| formula | symmetry | system | theory | remark | result | experiment |
|---|---|---|---|---|---|---|
| TiNi4Si3 | Cmm2 | - | DFT-r2SCAN | - | ΔEf -0.4 eV per atom | - |
| AlGa4Co | I4/mcm | Pb atom occupying an Al lattice site, sublattice concentration 1/4 | DFT (LDA) | - | average DOS within approximately ±0.4 eV of the Fermi level 0.364 states/eV per atom | - |
| CoNiCu | P4/nmm | - | DFT-PBEsol | - | bulk elastic modulus 210 GPa | - |
| SnPbS2 | Pmmn | - | PET-OMAD-S (machine-learned potential) | - | ΔEf -0.5 eV per atom | - |
| Al2Mo3CrV6 | I4mm | - | DFT-r2SCAN | - | D_calc 6.916 g/cm3; mean nearest-neighbour distance 2.589 Å; lattice parameter a 4.358 Å; cell parameter along the c axis 17.68 Å; mean Cr–neighbor distance (8 nearest neighbors) 2.597 Å; mean Mo–neighbor distance (8 nearest neighbors) 2.614 Å | - |
| cotunnite-type CaF2 | - | Gd atom occupying a Ca lattice site, sublattice concentration 1/8 | DFT-HSE06 | doubtful | calculated largest energy gap near the Fermi level 6.410 eV | undoped CaF2 (Fm-3m): band gap 12.0 eV (298 K) |
| Al4GaNAs4 | Cm | - | MS-B86bl | - | calculated largest energy gap near the Fermi level 0.831 eV; calculated occupied-unoccupied gap 0.831 eV | - |
| CuCo4Ti | F-43m | neutral missing Cu atom, 24-atom supercell, referenced to the pure elements | SevenNet-l3i5 (machine-learned potential) | - | defect formation energy 1.5 eV | - |
| In4P2AsSb | P3m1 | (11-20) surface, 10.7 Å film | HISS | - | electron affinity χ 3.8 eV | - |
| V6W5Mo | Immm | (001) surface, 19.3 Å film | r²SCAN+SOC | - | vacuum work function 4.9 eV | - |
| Sn2Pd7AgAu2 | Cm | - | MS-PBEl | doubtful: it includes the strain energy of another functional's geometry | ΔEf -0.3 eV per atom | - |
| CdSbP | C2 | - | r²SCAN+SOC | - | calculated VBM–CBM gap 0.6 eV | - |
| Ca2PdH4 | I4/mmm | - | vdW-DF-cx | doubtful: it includes the strain energy of another functional's geometry | ΔEf -0.7 eV per atom | - |
| AlNiTi2(100) | I4/mmm | 4.1 Å thick film | DFT-r2SCAN | - | vacuum work function 4.1 eV | - |
| Au2TlRbI4(001) | I222 | 8.7 Å thick film | DFT-PBEsol | - | electron affinity χ 3.3 eV | - |
| Ti2VGe6 | C222 | neutral Ti vacancy, 36-atom cell, from the pure elements | vdW-DF3-opt2 | doubtful: it includes the strain energy of another functional's geometry | defect formation energy 3.1 eV | - |
| ZnBaP | - | (010)-oriented film, around 12 Å in thickness, indices relative to the ordered structure's axes | DFT-HSE06 | doubtful: this k-mesh is coarse for a metal | electron affinity χ 2.4 eV | - |
| Ti2N2O | P1 | neutral N vacancy (site 4 of 6), 30-atom cell, from the pure elements | DFT-PBEsol | doubtful: it relaxed to a cell whose proportions differ from the given one's by over 8% | defect formation energy 1.1 eV | - |
| MgZr2N | R3m | - | DFT-PBEsol | - | average DOS within approximately ±0.4 eV of the Fermi level 0.651 states/eV per atom | - |
| AgZn3InS5 | P1 | Bi substituting for S (site 2 of 10), 1 in 20 | r²SCAN+D3(BJ)-ATM | - | calculated largest energy gap near the Fermi level 0.630 eV; calculated occupied-unoccupied gap 0.630 eV | - |
| BaNCOI | Pnma | (001) surface, 17.7 Å film | WC | doubtful: it includes the strain energy of another functional's geometry | specific surface energy 0.3 J m-2 | - |
| Pd3Ni3GeSi2 | P31m | - | PBEsol+SOC | - | average DOS within approximately ±0.4 eV of the Fermi level 0.285 states/eV per atom | - |
| InGeI3 | Cmcm | - | MACE-MPA-0 (machine-learned potential) | - | Hill-averaged shear modulus GH 7.05 GPa; E_VRH 18.87 GPa; Voigt-Reuss-Hill Poisson ratio ν_VRH 0.339; polycrystalline P-wave velocity 2.405 km/s; vt (polycrystal) 1.188 km/s; θD^el 118.3 K | - |
| Fe2RuCa3O9 | P-3m1 | - | DFT-PBEsol | - | average DOS within approximately ±0.4 eV of the Fermi level 0.415 states/eV per atom; spin polarization near EF 21.47 %; highest Γ-point phonon frequency of the simulation cell 721.1 cm⁻¹; maximum local spin moment 2.681 Bohr magnetons | - |
| Sn2Ru2LaCa | P4mm | Bi atom occupying a Sn lattice site (site 2 of 2), sublattice concentration 1/8 | OFR2 | - | average DOS within approximately ±0.4 eV of the Fermi level 0.591 states/eV per atom | - |
| Ni3Pd4TiGe4(001) | P-42m | 6.4 Å thick film | DFT-PBEsol | - | vacuum work function 4.7 eV | - |
| YMnCo4 | F-43m | neutral Y vacancy, 24-atom cell, from the pure elements | DFT-PBEsol | - | defect formation energy 3.9 eV | - |
| Ni2PTe2 | P6_3/mmc | free-standing 2D crystal, layer count 3 | r²SCAN+D3(BJ) | - | mean nearest-neighbour distance 2.423 Å; geometric thickness (center to center of the outermost atoms) 22.60 Å; average interlayer distance d 8.678 Å | - |
| Hf2CN(100) | P4/nmm | 6.4 Å thick film | PET-OMAD-S (machine-learned potential) | - | specific surface energy 3.3 J m-2 | - |
| Mo2UO6 | C2/m | - | DFT-PBEsol | - | maximum local spin moment 1.473 Bohr magnetons | - |
| Nb6MoSn | Pm-3 | neutral Nb-on-Mo antisite, 32-atom cell | rev-vdW-DF2 | - | average DOS within approximately ±0.4 eV of the Fermi level 0.769 states/eV per atom | - |
| Ni3Pt(10-10) | R-3m | 4.5 Å thick film | DFT-HSE06 | - | calculated VBM–CBM gap 0.0 eV | - |